According to scalar-relativistic LDA, the Cl–Ag pair (neutral atoms, isolated) (lowest electronic state found, relative to the separated-atom limit) (remark: not checked against measurements) has a pair interaction energy at an interatomic distance of 0.25 Å of 8465.8 eV, a pair interaction energy at an interatomic distance of 0.3 Å of 5635.3 eV, a pair interaction energy at an interatomic distance of 0.35 Å of 3886.3 eV, a pair interaction energy at an interatomic distance of 0.4 Å of 2709.9 eV, a pair interaction energy at an interatomic distance of 0.45 Å of 1946.0 eV and a pair interaction energy at an interatomic distance of 0.5 Å of 1435.4 eV.
At the scalar-relativistic r2SCAN level, an isolated pair of neutral Zr and Pt atoms (lowest electronic state found, relative to the separate atoms) (remark: not checked against measurements; r2SCAN's free Zr atom has a configuration that isn't the lowest in CCSD(T); lacks spin-orbit coupling, which matters here) shows a pair interaction energy at an interatomic distance of 1.8 Å of -1.175 eV and a pair interaction energy at an interatomic distance of 2 Å of -4.584 eV.
According to scalar-relativistic LDA, the In–La pair (neutral atoms, isolated) (lowest electronic state found, relative to the separated-atom limit) (remark: not checked against measurements) has a pair interaction energy at an interatomic distance of 0.8 Å of 733.3 eV, a pair interaction energy at an interatomic distance of 0.9 Å of 460.4 eV, a pair interaction energy at an interatomic distance of 1 Å of 290.7 eV, a pair interaction energy at an interatomic distance of 1.1 Å of 187.5 eV, a pair interaction energy at an interatomic distance of 1.2 Å of 124.5 eV and a pair interaction energy at an interatomic distance of 1.3 Å of 84.75 eV.
At the scalar-relativistic Hartree-Fock level, an isolated pair of neutral Kr and Ir atoms (lowest electronic state found, relative to the separate atoms) (remark: not checked against measurements) shows a pair interaction energy at an interatomic distance of 0.8 Å of 595.6 eV, a pair interaction energy at an interatomic distance of 0.9 Å of 369.3 eV and a pair interaction energy at an interatomic distance of 1 Å of 232.3 eV.
According to scalar-relativistic ωB97M-V, an isolated pair of neutral He and Zn atoms (lowest electronic state found, relative to the separate atoms) (remark: not checked against measurements) has a pair interaction energy at an interatomic distance of 2 Å of 0.637 eV, a pair interaction energy at an interatomic distance of 2.2 Å of 0.375 eV, a pair interaction energy at an interatomic distance of 2.4 Å of 0.216 eV, a pair interaction energy at an interatomic distance of 2.6 Å of 0.121 eV, a pair interaction energy at an interatomic distance of 2.8 Å of 0.065 eV and a pair interaction energy at an interatomic distance of 3 Å of 0.034 eV.
At the scalar-relativistic PBE0 level, the Se–Hg pair (neutral atoms, isolated) (lowest electronic state found, relative to the separated-atom limit) (remark: not checked against measurements) shows a pair interaction energy at an interatomic distance of 0.35 Å of 9323.5 eV, a pair interaction energy at an interatomic distance of 0.4 Å of 6430.3 eV, a pair interaction energy at an interatomic distance of 0.45 Å of 4541.0 eV, a pair interaction energy at an interatomic distance of 0.5 Å of 3234.5 eV, a pair interaction energy at an interatomic distance of 0.6 Å of 1715.3 eV and a pair interaction energy at an interatomic distance of 0.7 Å of 985.2 eV.
According to scalar-relativistic PBE0, the Mg–Sn pair (neutral atoms, isolated) (lowest electronic state found, relative to the separated-atom limit) (remark: not checked against measurements) has a pair interaction energy at an interatomic distance of 0.2 Å of 10707.2 eV, a pair interaction energy at an interatomic distance of 0.25 Å of 6589.6 eV, a pair interaction energy at an interatomic distance of 0.3 Å of 4367.5 eV, a pair interaction energy at an interatomic distance of 0.35 Å of 3046.2 eV, a pair interaction energy at an interatomic distance of 0.4 Å of 2163.5 eV and a pair interaction energy at an interatomic distance of 0.45 Å of 1556.1 eV.
At the scalar-relativistic MP2 level, the C–Mn pair (neutral atoms, isolated) (lowest electronic state found, relative to the separated-atom limit) (remark: not checked against measurements; far from CCSD(T), as second order isn't enough) shows a pair interaction energy at an interatomic distance of 1 Å of 13.57 eV and a pair interaction energy at an interatomic distance of 1.1 Å of 5.711 eV.
According to scalar-relativistic ωB97M-V, an isolated pair of neutral Nb and Pt atoms (lowest electronic state found, relative to the separate atoms) (remark: not checked against measurements; lacks spin-orbit coupling, which matters here) has a pair interaction energy at an interatomic distance of 1.8 Å of 0.048 eV and a pair interaction energy at an interatomic distance of 2 Å of -3.047 eV.
According to scalar-relativistic r2SCAN, an isolated pair of neutral B and Cs atoms (lowest electronic state found, relative to the separate atoms) (remark: not checked against measurements; the basis may hold a barely bound electron too tightly) has a pair interaction energy at an interatomic distance of 0.15 Å of 9031.8 eV and a pair interaction energy at an interatomic distance of 0.45 Å of 819.1 eV.
According to scalar-relativistic ωB97M-V, the I–Os pair (neutral atoms, isolated) (lowest electronic state found, relative to the separated-atom limit) (remark: not checked against measurements; lacks spin-orbit coupling, which matters here) has a pair interaction energy at an interatomic distance of 2 Å of 1.085 eV, a pair interaction energy at an interatomic distance of 2.2 Å of -1.493 eV and a pair interaction energy at an interatomic distance of 2.4 Å of -2.244 eV.
According to scalar-relativistic r2SCAN, the Na–V pair (neutral atoms, isolated) (lowest electronic state found, relative to the separated-atom limit) (remark: not checked against measurements; r2SCAN's free V atom has a configuration that isn't the lowest in CCSD(T)) has a pair interaction energy at an interatomic distance of 2.2 Å of 0.206 eV, a pair interaction energy at an interatomic distance of 2.4 Å of -0.257 eV and a pair interaction energy at an interatomic distance of 2.6 Å of -0.511 eV.